First-principles data

Q: What does r2SCAN+rVV10 give for Ta<sub>3</sub>SiBi<sub>2</sub> (P1)?
A: The density is 11.84 g/cm³, the energy above competing phases is 94 meV/atom, the cohesive energy is 6.05 eV/atom and the states at Fermi level is 0.47 per eV per atom.

Q: What does r2SCAN meta-GGA give for TiCr<sub>2</sub>Ir<sub>3</sub> (P4<sub>2</sub>/mcm)?
A: The net magnetic moment is 0.0 μB per atom.

Q: What does PBEsol+DMFT at 600 K with a fixed double counting, paramagnetic give for Fe<sub>5</sub>Si<sub>3</sub> (Cmmm) (double counting: fixed, bands: pbesol, kelvin: 600)?
A: The paramagnet's gap by DMFT is 0.0 eV, the paramagnet's largest lasting local moment along one axis by DMFT is 2.29 μB and the largest instantaneous local moment along one axis by DMFT is 2.56 μB.
When Fe5Si3 (P63/mcm) is measured, the band gap is 0 eV (metallic, no gap).

Q: What does r2SCAN+U+rVV10 give for CoTa2O7 (P1) (remark: the magnetic order is undecided)?
A: The largest atomic moment is 2.89 μB and the magnetisation is 0.00 T.

Q: What does r2SCAN meta-GGA give for the (012) facet of Ca<sub>2</sub>NiSi<sub>3</sub> (Fmmm) (ISPIN = 1)?
A: The surface energy is 1.1 J/m².

Task: estimate the HSE06 hybrid DFT result for LaGaTcO5 (Pbam).
Answer: calculated least direct gap 3.20 eV

Q: What does r2SCAN+rVV10 give for BiCuInSe<sub>4</sub> (P3m1)?
A: The formation energy is -0.4 eV per atom.

Q: What does r2SCAN meta-GGA give for the (10-10) surface of ScRe2Os2B3C2 (P63/mmc)?
A: The surface energy is 2.9 J/m².

Task: estimate the r2SCAN meta-GGA result for Ba4Sc2Cr5HfGe2VO8 (P4/mmm) (remark: the magnetic order is undecided).
Answer: net magnetic moment 0.3 μB per atom

Q: What does r2SCAN+rVV10 give for Zn<sub>6</sub>Mn<sub>2</sub>As<sub>2</sub>Te<sub>5</sub> (I-4m2)?
A: The volume is 25 Å³ per atom.

Task: estimate the r2SCAN meta-GGA result for Ti3N (P-31c).
Answer: shear modulus 91 GPa and Young's modulus 230 GPa

Task: estimate the r2SCAN+rVV10 result for YRuVO<sub>6</sub> (Pc).
Answer: formation energy -2.6 eV per atom

Task: estimate the r2SCAN meta-GGA result for Ni<sub>2</sub>NbSi (Pmn2<sub>1</sub>).
Answer: formation energy -0.5 eV per atom

Q: What does a learned potential, on a structure that the potential relaxed and DFT didn't give for Hf<sub>3</sub>P<sub>2</sub>S<sub>3</sub> (C2/m)?
A: The volume by a learned potential, on a structure that it relaxed and DFT didn't is 20.41 Å³ per atom, the formation energy by a learned potential, on a structure that it relaxed and DFT didn't is -1.426 eV per atom and the energy above rivals by a learned potential, on a structure that it relaxed and DFT didn't is 159 meV per atom.

Task: estimate the r2SCAN+rVV10 result for Ge<sub>2</sub>S<sub>5</sub> (P-42<sub>1</sub>c) (ISPIN = 1).
Answer: volume 25 Å³ per atom

Q: What does r2SCAN with spin-orbit coupling, self-consistent give for tetragonal MnCuAs (P4/nmm)?
A: The self-consistent anisotropy constant K in r2SCAN is -0.44 MJ/m³ and the self-consistent anisotropy energy per magnetic atom in r2SCAN is -0.125 meV.